crystal & system & theory & rise in potential energy 15.34 fs into the simulation [eV] & rise in potential energy 31.86 fs into the simulation [eV] & rise in potential energy 50.37 fs into the simulation [eV] & rise in potential energy 73.57 fs into the simulation [eV] & rise in potential energy 96.45 fs into the simulation [eV] & rise in potential energy 128.17 fs into the simulation [eV] \\
\hline
(100) surface of molybdenum, initially bare, with 2.5 fluorine atoms added per square nanometer & recoil ejection of MoF from the surface, kick along the outward normal to the group MoF as a whole with ligands that it shared with its neighbours, which has 9 Mo-Mo and 1 F-Mo bonds to the surface and whose Mo lies 1.67 Å below the highest atom, 0.79 nm² cell at 0 K, one trajectory after a recoil of 7.908 eV & r2SCAN molecular dynamics & 1.31 & 2.80 & 3.94 & 4.93 & 5.48 & 6.02 \\